First-principles data

Si dangling bond bonded to two O atoms and one Si atom near the interface between SiO₂ and Si(110), 1.4 Å into the amorphous SiO2 from interface 1, total charge 0, reaction: Si-H + NH3 → Si-NH2 + H2 by r2SCAN+rVV10 (remark: one path at one site in one model; an end point may not be fully relaxed; not checked against measurements) → EFS relative to isolated neutral passivated site + NH₃(g) -0.65 eV